Computed values

Crystal & Case & Method & Remark & Upper bound on log10(k∞/s⁻¹) at 200 °C & Upper bound on log10(k∞/s⁻¹) at 300 °C & Upper bound on log10(k∞/s⁻¹) at 400 °C \\
\hline
gas-phase reaction GeEt → Ge + Et & - & a collision-limit estimate on r²SCAN-D4//PBE0-D3(BJ) & not checked against measurements & -7.6 & -3.4 & -0.5 \\
gas-phase reaction Si(NEtMe)4 → Si(NEtMe)3 + NEtMe & - & a collision-limit estimate on ωB97M-V//PBE0-D3(BJ) & not checked against measurements & -25.6 & -17.5 & -11.8 \\
gas-phase reaction Ru(PhEt)(chd) → Ru(PhEt) + chd & PhEt: ethylbenzene, chd: 1,3-cyclohexadiene & a collision-limit estimate on CCSD(T)//PBE0-D3(BJ) & not checked against measurements & -21.1 & -13.8 & -8.7 \\
the gas-phase reaction SiF3(NC4H8) → SiF3 + NC4H8 & NC4H8: pyrrolidino & a collision-limit estimate on ωB97M(2)//PBE0-D3(BJ) & not checked against measurements & -29.4 & -20.9 & -14.9 \\
gas-phase reaction SbH2(vinyl) → SbH2 + vinyl & - & a collision-limit estimate on ωB97M-V//PBE0-D3(BJ) & not checked against measurements & -11.2 & -6.0 & -2.4 \\
gas-phase reaction GeCl2(PMe3) → GeCl2 + PMe3 & - & a collision-limit estimate on ωB97M(2)//PBE0-D3(BJ) & not checked against measurements & 6.5 & 8.5 & 9.9 \\
gas-phase reaction SiF3(iPr-amd) → SiF3 + iPr-amd & iPr-amd: N,N'-diisopropylacetamidinato & a collision-limit estimate on r²SCAN-D4//PBE0-D3(BJ) & not checked against measurements & -27.3 & -19.0 & -13.1 \\
gas-phase reaction [La(iPr)3]2 → 2 La(iPr)3 & - & a collision-limit estimate on PBE0-D3(BJ) & not checked against measurements & 3.4 & 6.3 & 8.3 \\
gas-phase reaction Hf(MeCp)(NEt2)3 → Hf(MeCp)(NEt2)2 + NEt2 & - & a collision-limit estimate on PBE0-D3(BJ) & not checked against measurements & -17.2 & -10.5 & -5.9 \\
gas-phase reaction InEt → In + Et & - & a collision-limit estimate on PBE0-D3(BJ) & not checked against measurements; spin-orbit coupling is treated only roughly & -3.7 & -0.2 & 2.2 \\
the gas-phase reaction NbI3 → NbI2 + I & - & a collision-limit estimate on ωB97M-V//PBE0-D3(BJ) & not checked against measurements & -13.7 & -8.5 & -4.8 \\
gas-phase reaction Ti(OMe)3(OtBu) → Ti(OMe)2(OtBu) + OMe & - & a collision-limit estimate on ωB97M-V//PBE0-D3(BJ) & not checked against measurements; unsure, as CCSD(T) disagrees & -21.5 & -14.3 & -9.2 \\
the gas-phase reaction Mo(PhEt)(CO)3 → Mo(PhEt)(CO)2 + CO & PhEt: ethylbenzene & a collision-limit estimate on ωB97M-V//PBE0-D3(BJ) & not checked against measurements & -4.3 & -0.4 & 2.4 \\
gas-phase reaction [ZnCl(SH)]2 → 2 ZnCl(SH) & - & a collision-limit estimate on PBE0-D3(BJ) & not checked against measurements & 7.2 & 9.1 & 10.5 \\
gas-phase reaction Cu(nacnac)(NMe3) → Cu(nacnac) + NMe3 & nacnac: N,N'-dimethyl-2,4-pentanediiminato & a collision-limit estimate on r²SCAN-D4//PBE0-D3(BJ) & not checked against measurements & 9.3 & 10.9 & 12.0 \\
gas-phase reaction Cr(C2Me2)(CO)5 → Cr(CO)5 + butyne & C2Me2: 2-butyne, butyne: 2-butyne & a collision-limit estimate on ωB97M-V//PBE0-D3(BJ) & not checked against measurements & 8.0 & 9.8 & 11.1 \\
the gas-phase reaction SiF3(OSiMe3) → SiF3 + OSiMe3 & - & a collision-limit estimate on PBE0-D3(BJ) & not checked against measurements & -45.2 & -33.9 & -26.0 \\
gas-phase reaction MoF5(NEt2) → MoF5 + NEt2 & - & a collision-limit estimate on ωB97M-V//PBE0-D3(BJ) & not checked against measurements; unsure, as CCSD(T) disagrees & 0.5 & 4.0 & 6.4 \\
gas-phase reaction GeMe3Cl → GeMe2Cl + Me & - & a collision-limit estimate on r²SCAN-D4//PBE0-D3(BJ) & not checked against measurements & -15.1 & -9.2 & -5.0 \\
gas-phase reaction CoCl2(thf) → CoCl2 + THF & thf: tetrahydrofuran & a collision-limit estimate on r²SCAN-D4//PBE0-D3(BJ) & not checked against measurements & 7.5 & 9.2 & 10.4 \\
gas-phase reaction Mo(NtBu)2(OiPr)2 → Mo(NtBu)2(OiPr) + OiPr & - & a collision-limit estimate on PBE0-D3(BJ) & not checked against measurements & -20.7 & -13.4 & -8.2 \\
gas-phase reaction MoF2(OH)3 → MoF(OH)3 + F & - & a collision-limit estimate on ωB97M(2)//PBE0-D3(BJ) & not checked against measurements & -31.2 & -22.8 & -16.8 \\
gas-phase reaction TaF4(NCO) → TaF4 + NCO & - & a collision-limit estimate on ωB97M(2)//PBE0-D3(BJ) & not checked against measurements & -30.2 & -21.7 & -15.6 \\
gas-phase reaction SnMe3(OH) → SnMe2(OH) + Me & - & a collision-limit estimate on r²SCAN-D4//PBE0-D3(BJ) & not checked against measurements & -10.2 & -5.2 & -1.7 \\